[HSE06] zinc cyanamide (space group I-4m2): theoretical direct gap E_g^dir = 4.97 eV